Simulation summary

## BaSb₂SnTe₅ in P3m1
HSE06 with spin-orbit coupling results
Rashba parameter at the valence band maximum (HSE06): 2.43 eV Å
HSE06-calculated overall uniaxial share of spin polarisation at the conduction band edge: 50 %
direct–fundamental bandgap difference ΔEg in HSE06 with SOC: 0.00 eV
HSE06-calculated overall uniaxial share of spin polarisation at the valence band edge: 50 %
valley splitting at the valence band maximum (HSE06): 0.000 meV

## P₃SbSn₂Zn₂ in Pmm2
HSE06 with spin-orbit coupling results
Rashba parameter at the valence band maximum (HSE06): 0.08 eV Å
HSE06-calculated overall uniaxial share of spin polarisation at the conduction band edge: 90 %
direct–fundamental bandgap difference ΔEg in HSE06 with SOC: 0.17 eV
HSE06-calculated overall uniaxial share of spin polarisation at the valence band edge: 65 %
valley splitting at the valence band maximum (HSE06): 0.000 meV

## GaH₂NTe in Cmc2₁
HSE06 with spin-orbit coupling results
Rashba parameter at the valence band maximum (HSE06): 0.85 eV Å
HSE06-calculated overall uniaxial share of spin polarisation at the conduction band edge: 87 %
direct–fundamental bandgap difference ΔEg in HSE06 with SOC: 0.07 eV
HSE06-calculated overall uniaxial share of spin polarisation at the valence band edge: 100 %
valley splitting at the valence band maximum (HSE06): 0.000 meV

## TlGeI2Cl in Pm
HSE06 with spin-orbit coupling results
Rashba parameter at the valence band maximum (HSE06): 1.09 eV Å
HSE06-calculated overall uniaxial share of spin polarisation at the conduction band edge: 64 %
direct–fundamental bandgap difference ΔEg in HSE06 with SOC: 0.03 eV
HSE06-calculated overall uniaxial share of spin polarisation at the valence band edge: 61 %
valley splitting at the valence band maximum (HSE06): 0.000 meV

## Bi₂In₂Se₅Te in R3m
HSE06 with spin-orbit coupling results
Rashba parameter at the valence band maximum (HSE06): 1.78 eV Å
HSE06-calculated overall uniaxial share of spin polarisation at the conduction band edge: 50 %
direct–fundamental bandgap difference ΔEg in HSE06 with SOC: 0.02 eV
HSE06-calculated overall uniaxial share of spin polarisation at the valence band edge: 50 %
valley splitting at the valence band maximum (HSE06): 0.000 meV

## HgIn₂Se₄ in I4̄
HSE06 with spin-orbit coupling results
Rashba parameter at the valence band maximum (HSE06): 0.01 eV Å
HSE06-calculated overall uniaxial share of spin polarisation at the conduction band edge: 50 %
direct–fundamental bandgap difference ΔEg in HSE06 with SOC: 0.00 eV
valley splitting at the valence band maximum (HSE06): 0.000 meV

## As₂Cd in I4₁22
HSE06 with spin-orbit coupling results
Rashba parameter at the valence band maximum (HSE06): 0.34 eV Å
HSE06-calculated overall uniaxial share of spin polarisation at the conduction band edge: 86 %
direct–fundamental bandgap difference ΔEg in HSE06 with SOC: 0.58 eV
HSE06-calculated overall uniaxial share of spin polarisation at the valence band edge: 95 %
valley splitting at the valence band maximum (HSE06): 0.000 meV

## AsBiCaSrZn in Cmc2₁
HSE06 with spin-orbit coupling results
Rashba parameter at the valence band maximum (HSE06): 2.15 eV Å
HSE06-calculated overall uniaxial share of spin polarisation at the conduction band edge: 100 %
direct–fundamental bandgap difference ΔEg in HSE06 with SOC: 0.03 eV
HSE06-calculated overall uniaxial share of spin polarisation at the valence band edge: 100 %
valley splitting at the valence band maximum (HSE06): 0.000 meV